DFT results

formula  symmetry  system  experimental value  method  remark  result
monoclinic C6H3Br3  C2/c  -  -  HSE06+D3  -  volumetric mass density 2.556 g/cc; nearest-neighbor distance averaged over all atoms 1.357 angstrom; lattice parameter a 10.34 angstrom; b lattice parameter 11.26 angstrom; cell length c 7.806 angstrom; lattice angle β of the conventional cell 115.9 degrees
tetragonal Co2RhAl  P4/mmm  -  -  HSE06  -  average DOS within approximately ±0.2 eV of the Fermi level 0.265 states/eV per atom; near-E_F spin polarization -31.68 %; largest on-site spin moment 2.195 μB
simple hexagonal Si  P6/mmm  relaxed from Cmcm  Si (phase not stated): band gap 1.17 eV (indirect, X valley)  HSE12  -  calculated bandgap energy 0.00 eV
cubic ZrPd2In  Fm-3m  -  -  r2SCAN  -  average DOS within approximately ±0.2 eV of the Fermi level 0.638 states/eV per atom; average Fermi velocity 4.343 10⁵ m/s; G_Hill 37.91 GPa; Young's modulus E in the Hill approximation 105.0 GPa; elastic stiffness coefficient c11 176.3 GPa; elastic stiffness coefficient c12 140.8 GPa
monoclinic LiS8  Cm  -  -  PBEsol  -  average DOS within approximately ±0.2 eV of the Fermi level 0.195 states/eV per atom
tetragonal Ce3Ni2B2N3  I4/mmm  +1% biaxial strain in (001), no Poisson relaxation  -  r2SCAN  -  nearest-neighbor distance averaged over all atoms 2.022 angstrom; minimum distance from N to its nearest neighbors 1.467 angstrom; distance from N to its farthest first-shell neighbor 2.574 angstrom
tetragonal HfFe4Al8  I4/mmm  pressurized to 7.5 GPa  -  r2SCAN  doubtful  orbital moment m_orb of the most strongly magnetic element 0.045 μB
Cd3HgTe4  Amm2  -  Cd0.75Hg0.25Te (alloy, F-43m): optical gap 1.15 eV (film, electrodeposited as x = 0.72, annealed at 300 C with Hg loss, optical absorption)  MS2  -  calculated bandgap energy 0.44 eV